Computed values

BaMg2As2 (space group Fddd); r²SCAN; volume: 27.4 Å³ per atom
trigonal ordered HfS1.5Te0.5 (space group P3m1); vdW-DF-C09; volume: 22.9 Å³ per atom
zinc blende CoN, at 9 GPa; MACE-MPA-0 (machine-learned potential); volume: 9.0 Å³ per atom
tetragonal ordered W0.5Mo0.5Pt2 (space group P4/mmm), +1.6% uniaxial strain along [001]; OFR2; volume: 15.2 Å³ per atom
Ga3Bi3TeSe5 (space group Cm); r²SCAN; volume: 27.3 Å³ per atom
BeHg3TeS3 (space group R3m), -2.4% uniaxial strain along [1-100]; r²SCAN; volume: 24.6 Å³ per atom
tetragonal B2InSb4Sc (space group I-42m); BEEF-vdW; volume: 25.4 Å³ per atom
orthorhombic Ta5W3 (space group Cmmm); PET-MAD-S 1.6 (machine-learned potential); volume: 17.1 Å³ per atom